Simulation summary

LaCe2In2 (Imm2), -1.6% uniaxial strain along [100]
functional: DFT (r2SCAN)
calculated electronic band gap: 0.00 eV

Ba2CuFeO3S (P4/nmm, tetragonal)
functional: DFT-PBEsol
ρ_calc: 6.174 g/cm3
mean nearest-neighbor separation: 2.241 Å
a: 3.954 Å
unit-cell parameter c: 16.32 Å
mean first-shell distance at the Ba site: 2.752 Å

iron platinum (FePt) (Pmma, orthorhombic)
functional: optB88-vdW
density of electronic states g(E) within roughly 0.4 eV on either side of the Fermi level: 0.818 states/eV per atom
largest single-site spin moment (m_max): 2.733 μ_B
experiment: FePt (chemically ordered): ordered moment = 2.8 μB (for Fe, neutron diffraction)

CaZnCdWO6 (R3)
functional: DFT (r2SCAN)
conduction-band effective mass: 1.65 m0